Calculated properties

Within MACE-MPA-0 (machine-learned potential), Fe8Co6MnNi [Fmmm] is found to have an atomic volume of 12 Å³/atom.
Within r2SCAN, a neutral tin antisite on the silicon site (SnSi) (site 2 of 5) in SnSi11 [C222] (48-atom cell) is found to have an average outward relaxation of the first-neighbor shell around the defect of 0.173 Å and a maximum displacement of a host atom from its unrelaxed position of 0.178 Å.
Yttrium-site tantalum (TaY) in 2H-YCuO2 (12.5% Ta) was studied in HSE03 (remark: doubtful: the moment doesn't fit the electron count, so bands are partly filled on this k-mesh), where its calculated widest band gap in the vicinity of the Fermi level equals 1.881 eV, its calculated energy of the lowest unoccupied state relative to the highest occupied state equals 0.000 eV, its net magnetic moment of the simulation cell (spin only) equals 1.5 μ_B and its largest on-site spin moment equals 0.672 μ_B. In experiments on undoped YCuO2 (phase not stated), the optical gap is 3.5 eV.
Within r2SCAN, a neutral N-on-C antisite (site 1 of 2) in Hf8Al2C3N3 [P-3m1] (48-atom cell) is found to have a D(E) averaged from about 0.4 eV below to about 0.4 eV above E_F of 0.256 states/eV per atom.
Within r2SCAN, the (001) surface of Pt8Ge [I4/mmm] (7.9 Å film) is found to have a surface energy γ of 1.8 J m-2.
Within HSE06, an Y3RuAl3Sn2(10-10) slab [P-62m] (12.4 Å film) is found to have a calculated band gap of 0.0 eV.
an AlB2-type yttrium disilicide(10-11) slab (13.1 Å film) was studied in HISS (remark: doubtful: it includes the strain energy of another functional's geometry), where its surface energy γ equals 0.6 J m-2.
Within rev-vdW-DF2, Ga2TeSe [P3m1] is found to have a calculated energy of the lowest unoccupied state relative to the highest occupied state of 0.092 eV.
Within SG4, Sn substituting for Sc in BaScO3 [Pm-3m] (1 in 8) is found to have a D(E) averaged from about 0.4 eV below to about 0.4 eV above E_F of 0.906 states/eV per atom.
Within PBEsol, a neutral strontium vacancy (VSr) in SrNi3Si2 [P63/mmc] (36-atom cell, from the pure elements) is found to have an E_form of 3.3 eV.
A neutral phosphorus vacancy (VP) in SrInP [P3m1] (27-atom cell) was studied in PBEsol (remark: doubtful), where its net magnetic moment of the simulation cell (spin only) equals 0.245 μ_B and its largest on-site spin moment equals 0.010 μ_B.
Within PBEsol, a LaRu2NiGa4(10-10) slab [R-3m] (4.8 Å film) is found to have a surface energy γ of 1.5 J m-2.
Within PBEsol, a neutral N vacancy (next to 1 Al, 4 Sc and 1 Y) in YSc2AlN4 [Cmmm] (32-atom cell) is found to have a calculated widest band gap in the vicinity of the Fermi level of 0.331 eV and a calculated energy of the lowest unoccupied state relative to the highest occupied state of 0.000 eV.
Within r2SCAN, oxygen-site silicon (SiO) in rock salt barium monoxide (3.7% Si) is found to have a net magnetic moment of the simulation cell (spin only) of 2 μ_B.
ZnBi2O6 [P-31m] was studied in PBEsol, where its K_0 equals 116 GPa.
Within r2SCAN, a sheet of TiSn2Pt2Se10 is found to have an E_vac − E_CBM of 5.4 eV.
The (100) surface of Zr2Pt2Ga [C2/c] (17.7 Å film) was studied in PBEsol, where its surface energy γ equals 2.1 J m-2.
Gallium-site lithium (LiGa) in Ta5Ga2C3 [R-3m] (1 in 8) was studied in r2SCAN, where its D(E) averaged from about 0.4 eV below to about 0.4 eV above E_F equals 0.302 states/eV per atom.
Within PBEsol, Ti2NiPtGe2 [P-4m2] is found to have a G_Hill of 75.68 GPa, an E_Hill of 196.6 GPa, a TiPtGe–TiNiGe mixing energy (F-43m endmembers as reference) of 19.86 meV per atom, a VRH Poisson's ratio of 0.299, a polycrystalline P-wave velocity of 5.544 km s⁻¹ and a transverse acoustic velocity v_T in polycrystalline form of 2.971 km s⁻¹.
P substituting for S in spinel CdCr2S4 [Fd-3m] (6.25% P) was studied in PBEsol, where its net magnetic moment of the simulation cell (spin only) equals 23 μ_B and its largest on-site spin moment equals 2.862 μ_B.
Within HSE06@PBE, a CsO3Cl(11-20) slab [R3m] (9.5 Å film) is found to have an ionization potential (IP) of 7.4 eV.
TiNi3 [P63/mmc] was studied in LDA (remark: doubtful: it includes the strain energy of another functional's geometry), where its ΔH_mix from the P63/mmc end members Ti and Ni equals -554.6 meV per atom.
Ca2HfO4 [Pbam] was studied in PBEsol, where its calculated smallest direct gap equals 3.771 eV.
Within HSE06, a neutral Mg interstitial in Mg4CuGa [C2/c] (24-atom cell) is found to have a D(E) averaged from about 0.4 eV below to about 0.4 eV above E_F of 0.301 states/eV per atom.